DFT results

formula; symmetry; case; method; remark; result
orthorhombic RuIr5; #65; (100) facet, 7.6 Å thick film; DFT-r2SCAN; -; surface energy per unit area 3.28 J/m²
monoclinic La3PSe2; #12; (010) facet, 6.4 Å thick film; DFT-PBEsol; -; surface energy per unit area 1.27 J/m²
orthorhombic CaPdCd; #62; neutral antisite Pd on the Cd sublattice (Pd_Cd), vs. pure elements, 24 atoms/cell; PET-OMAD-S (machine-learned potential); -; defect formation energy 0.13 eV
monoclinic Ti4NbAl5; #8; Al-site Pb (Pb_Al) (next to 6 Al, 2 Nb and 4 Ti), 1 out of 15; r2SCAN+rVV10; doubtful: it includes the strain energy of another functional's geometry; ΔE_sub 1.42 eV
trigonal Ti2Si2MoC5; #156; Ti-site Pt (Pt_Ti) (site 1 of 2), 1 out of 8; WC; doubtful: it includes the strain energy of another functional's geometry; ΔE_sub 2.13 eV
B2 CoFe; #221; Co-site Ir (Ir_Co), 1 out of 16; MACE-MPA-0 (machine-learned potential); -; ΔE_sub 0.32 eV
InAlAsSb; Cm; neutral As-on-In antisite (next to 4 Sb), 32-atom cell; DFT-r2SCAN; -; "mean radial displacement of the defect's first coordination shell (positive outward) -0.006 Å; largest atomic shift in the host crystal 0.052 Å"
hexagonal Zr6PdTe2; #189; (10-10) facet, 20.0 Å thick film; HISS; -; vacuum work function 3.82 eV
hexagonal Hf6MnSn2; #189; Sn-site Bi (Bi_Sn), 1 out of 6; DFT-r2SCAN; doubtful; ΔE_sub 0.55 eV
monoclinic Sr2Pb4TeSe5; #5; -; DFT-HSE06; -; "Te–neighbour distance averaged over the 6 closest atoms 3.223 Å; Se–neighbour distance averaged over the 6 closest atoms 3.121 Å"
rhombohedral Ba2PrSbO6; #148; -; PBEsol+SOC; -; "calculated maximum bandgap in the neighbourhood of the Fermi energy 2.912 eV; calculated energy gap between occupied and unoccupied states 0.000 eV"
tetragonal Hf4PtPd; #123; -; r2SCAN+SOC; -; density of states within about 0.4 eV of the Fermi energy 0.578 states/eV per atom
cubic TaCo2Al; #225; Ta-site La (La_Ta), 1 out of 8; DFT-r2SCAN; -; "length of lattice vector a 5.983 Å; mean dopant–neighbour distance over the 8 closest atoms 2.739 Å; relative change in mean atomic volume 3.179 %"
monoclinic HfTaNiSi2; #12; -; PET-OMat-S (machine-learned potential); without LO-TO splitting; highest-frequency Γ mode without LO–TO splitting 476 cm^-1
Pd8CuIn2; C2/m; (100) surface, 6.7 Å film; DFT-r2SCAN; -; surface energy per unit area 1.45 J/m²
orthorhombic ZrPtSi; #62; Si-site In (In_Si), 1 out of 8; DFT-r2SCAN; -; calculated energy gap between occupied and unoccupied states 0.000 eV
monoclinic V2Sn3Se10; #12; 2D slab, 2 monolayers; r2SCAN+D3(BJ); -; "average nearest-neighbor distance 2.580 Å; thickness between the outermost atoms 9.481 Å; average interlayer spacing 6.018 Å"
tetragonal FeGe2; #140; (100) facet, 5.8 Å thick film; DFT-PBEsol; -; surface energy per unit area 1.41 J/m²
cubic Ta15Ru; #221; neutral antisite Ru on the Ta sublattice (Ru_Ta) (site 4 of 4), in the ruthenium-rich limit, using a cell of 32 atoms; DFT-r2SCAN; -; defect formation energy -1.04 eV
monoclinic CuSnBiTe3; #11; (010) facet, 8.5 Å thick film; DFT-HSE06; -; VBM depth below vacuum 5.03 eV
trigonal PdNi5; #164; (10-10) facet, 8.8 Å thick film; MVS; -; "density of states within about 0.2 eV of the Fermi energy 1.622 states/eV per atom; degree of spin polarisation around EF -82.52 %; highest spin moment of any atom 0.879 μ_B"
monoclinic Sr2LuBiO6; #14; Lu-site Y (Y_Lu), 1 out of 4; DFT-r2SCAN; -; ΔE_sub 0.05 eV
hexagonal SrZn2; #191; Zn-site Ag (Ag_Zn), 1 out of 24; DFT-r2SCAN; -; "length of lattice vector a 4.505 Å; lattice parameter c 4.285 Å; mean dopant–neighbour distance over the 3 closest atoms 2.674 Å; relative change in mean atomic volume 0.174 %"
monoclinic V3Cr; #12; -; DFT-PBEsol; -; Debye temperature from elastic wave velocities 343.3 K